First-principles data

When Al3PS3 [Pmn21] is calculated with r²SCAN+rVV10, the V/N is 21.4 Å³/atom. We ran DFT-r2SCAN on K2Cd2MnS4 [C2/c] and found that its formation enthalpy is -1.10 eV atom⁻¹. We ran r²SCAN+D4 on BiAuF8 [P-1] and found that its computed electronic band gap is 1.47 eV. We ran DFT-r2SCAN on LiZnN [F-43m] and found that its calculated density is 4.98 g cm⁻³, its decomposition energy ΔE_d (compound minus competing phases) is -96 meV per atom and its atomisation energy per atom is 3.00 eV atom⁻¹. Experiment gives LiZnN (F-43m) a density of 4.61 g/cm³ (antifluorite type). When Na2Ag4SeS2 [P3m1] is calculated with DFT-r2SCAN, the computed min. direct gap is 0.52 eV. When Cs2VAs2 [Ibam] is calculated with DFT-HSE06, the computed min. direct gap is 0.86 eV. When scheelite-type sodium perrhenate is calculated with DFT-PBE, the V/N is 15.0 Å³/atom. We ran DFT-r2SCAN on Gd2ZnTe4 [Fd-3m] and found that its formation enthalpy is -1.29 eV atom⁻¹.